Simulation summary

We ran PET-MAD-S 1.6 (machine-learned potential) on a neutral vacancy on the Mg sublattice (V_Mg) in MgZnGa6 intermetallic (P4/mmm) (32-atom cell, μi = μi(pure element)) and found that its E_form is 0.53 eV.
We ran PBEsol on neutral Sb on the Bi site (Sb_Bi) in barium zinc bismuth antimonide (BaZnBiSb) (C2/m) (32-atom cell, μi = μi(pure element)) and found that its E_form is -0.08 eV.